At the r2SCAN level, the Fe5O7(10-1) surface in C2/m, no. 12 (terminated by FeO over FeO and O) shows an electron work function of 5.25 eV.

At the r2SCAN+rVV10 level, the AgIn3As2S2(001) surface in P-4m2, no. 115 (terminated by half a plane of Ag over S) shows a displacement of surface silver atoms away from the middle of the slab of -1.15 angstrom.

According to r2SCAN, the Sc4Pt5In(001) surface in P4/mmm, no. 123 (terminated by half a plane of In over Pt) has a displacement of surface indium atoms away from the middle of the slab of -0.21 angstrom.

At the r2SCAN level, the Cd5ZnO6(131) surface in C2/m, no. 12 (terminated by Cd5ZnO6 over Cd5ZnO6) shows an E_surf of 0.73 J/m2.

According to HSE06, the Y2Mo4O15(011) surface in P21/c, no. 14 (terminated by O over 2 O, from the bulk band edges) has a CBM depth below vacuum of 4.11 eV.

At the r2SCAN+rVV10 level, ordered AgInSe1.5S0.5 in C2, no. 5 shows a first-neighbor distance r(Ag–S) of 2.49 angstrom, a first-neighbor distance r(In–S) of 2.50 angstrom and a first-neighbor distance r(In–Se) of 2.59 angstrom.

At the HSE06 level, N on O's site next to Si on Hf's site in monoclinic HfO2 in P21/c (remark: N_O–Si_Hf(+5) can rearrange into a lower defect) shows a binding energy Eb for (N(O)–Si(Hf))[+5] formed from N(O)[+4] + Si(Hf)[+1] (isolated defects minus complex) of 2.00 eV.

At the r2SCAN with HSE06 band edges level, substitutional nitrogen on the oxygen site in chekhovichite (Bi2Te2O5(TeO3)2) (reduced coordinates (0.37, 0.52, 0.04), position 4e) shows a (+3/+2) triple donor level above the valence band of 0.95 eV and a (+3/+2) triple donor level below the conduction band of 3.11 eV.

At the r2SCAN level, a neutral vacant cobalt site in CoSi2 in Cmce, no. 64 (under cobalt-rich conditions) shows a ΔEf without atomic relaxation of 2.33 eV and a change in total magnetic moment of 0.0 μ_B.

According to r2SCAN+rVV10 with HSE06 band edges, a hydrogen interstitial in ReI3 in P21/m, no. 11 has a (0/-1) acceptor level above the valence band of 0.94 eV and a (0/-1) acceptor level below the conduction band of 0.39 eV.

At the r2SCAN+rVV10 level, the (101) surface of Ag2InGaSe4 in I-4 (ending in Ag over Se, from the bulk band edges) shows a CBM depth below vacuum of 4.93 eV.

At the r2SCAN with HSE06 band edges level, substitutional nitrogen on the oxygen site in RbDyO2 in R-3m, no. 166 (remark: 4f levels left out) shows a (0/-1) acceptor level above the valence band of 2.43 eV and a (0/-1) acceptor level below the conduction band of 2.65 eV.

At the r2SCAN level, the YZr4O9(001) surface in P1, no. 1 (terminated by O over Zr and O, from the bulk band edges) shows a CBM depth below vacuum of 2.25 eV.

At the r2SCAN level, Cr(i) migration in 3C-SiC in F-43m, no. 216 (q = +1, unpaired electrons: 5) shows an E_mig for 3D diffusion of 3.04 eV.

At the r2SCAN with HSE06 band edges level, substitutional bismuth on the silicon site in quartz (SiO2) in P3221, no. 154 (at the chemical potential limit most favorable to the defect) shows a defect formation energy at the valence band maximum (q = 0) of 2.92 eV and a defect formation energy at the valence band maximum (q = -1) of 6.82 eV.

At the r2SCAN+rVV10 level, UTe2I2 in C2/m, no. 12 shows an electron affinity (EA) of a single layer of 4.75 eV, a monolayer thickness excluding van der Waals radii of 4.83 angstrom, an interlayer distance in the bulk crystal of 7.17 angstrom and a closest atomic contact between neighboring layers of 3.72 angstrom.